Calculated properties

formula & space group & method & result \\
\hline
rhombohedral RbTl2AlF6 & R-3m & r2SCAN & distance to the next valence band 0.02 eV \\
AuRhSnS3 & Cmcm & r2SCAN & states at the Fermi level per eV per atom of its element (Au 5d) 0.19; states at the Fermi level per eV per atom of its element (Rh 4d) 0.34; states at the Fermi level per eV per atom of its element (Sn 5s) 0.084; states at the Fermi level per eV per atom of its element (Sn 5p) 0.20; states at the Fermi level per eV per atom of its element (S 3p) 0.25 \\
monoclinic K2CeI4Cl2 & C2/m & r2SCAN+rVV10 & electron density of states mass 36 m_e; effective density of conduction states at 300 K 5.4e+21 per cm³; distance to the next conduction band 0.16 eV; hole mass 1.1 m_e; hole density of states mass 1.5 m_e; effective density of valence states at 300 K 4.6e+19 per cm³ \\
orthorhombic Mn2Si & Immm & r2SCAN & elastic constant (C44) 92.4 GPa; elastic constant (C55) 43.6 GPa; elastic constant (C66) 63.2 GPa \\